First-principles data

| crystal | symmetry | system | functional | remark | result | measured |
|---|---|---|---|---|---|---|
| CaC2-II | - | - | HSE06 | - | theoretical band-gap energy 3.27 eV | - |
| hexagonal Sc2Si | P-62m | - | PET-MAD-S 1.6 (machine-learned potential) | - | average volume per atom 20.0 Å^3/atom | - |
| Co2Si | P-62m | - | LDA | doubtful: it includes the strain energy of another functional's geometry | formation energy from the elements -0.42 eV per atom | Co2Si (Pnma): formation enthalpy = -115.9 kJ/mol, or -0.4004 eV/atom (298 K) |
| tetragonal In2AlP2As | I-4m2 | +1.6% biaxial strain parallel to (001), zero out-of-plane strain | PBEsol+D3(BJ) | - | theoretical band-gap energy 0.65 eV | - |
| hexagonal Zr4GaC2P | P-6m2 | - | PBEsol | - | formation energy from the elements -0.98 eV per atom | - |
| Ga3BN2P2 | P-4m2 | - | PET-OMAD-S (machine-learned potential) | - | lowest optical phonon frequency at Γ (imaginary shown as negative) 117.7 cm-1; directionally averaged lattice thermal conductivity κ_L at 300 K 63.28 W/(m·K); lattice thermal conductivity perpendicular to the c axis at 300 K 73.60 W/(m·K); c-axis lattice thermal conductivity at 300 K 42.63 W/(m·K); average κ_L at 300 K (isotopically pure) 68.43 W/(m·K) | - |
| orthorhombic Zn7S3Te4 | Imm2 | [001], [100] shear strain component = +4.5% | HSE06 | - | lowest optical phonon frequency at Γ (imaginary shown as negative) 37.74 cm-1 | - |
| monoclinic PtNiSe4 | C2/m | fixed PtNiS4 cell | SCAN+rVV10 | - | density of states within about 0.2 eV of the Fermi energy 0.399 states/eV per atom | - |
| monoclinic HgSb2S4 | C2/m | - | r2SCAN50 | - | theoretical band-gap energy 4.18 eV | - |
| Hf3ZrCN3 | Immm | - | HSE06 | - | density of states within about 0.2 eV of the Fermi energy 0.221 states/eV per atom | - |
| trigonal Sn2PtS3Se3 | P3m1 | - | r2SCAN+rVV10 | - | average volume per atom 23.1 Å^3/atom | - |
| tetragonal AgCuBi | I4mm | - | HSE06 | - | density of states within about 0.2 eV of the Fermi energy 0.258 states/eV per atom; average Fermi velocity 12.20 10⁵ m/s | - |
| rhombohedral Sc4PdNi2Cu | R-3m | [0001], [1-100] shear strain component = +3% | PBEsol | - | theoretical band-gap energy 0.00 eV | - |
| hexagonal ordered Li3As0.5P0.5 | P-6m2 | - | HSE06 | - | theoretical density 2.031 g/cc; ⟨d_NN⟩ 2.483 Å; cell length a 4.271 Å; lattice constant c 7.632 Å; mean bond length between the P site and its 11 nearest neighbours 2.637 Å | - |
| fluorite-type LuH2 | Fm-3m | +3% shear strain between [001] and [110] | optB88-vdW | - | density of states within about 0.2 eV of the Fermi energy 0.198 states/eV per atom; average Fermi velocity 7.038 10⁵ m/s; energy difference ΔE with respect to the unstrained lattice 2.306 meV/atom; stress in shear 2.375 GPa | - |
| rhombohedral Cs5H4F | R-3m | - | SevenNet-l3i5 (machine-learned potential) | - | average volume per atom 33.0 Å^3/atom | - |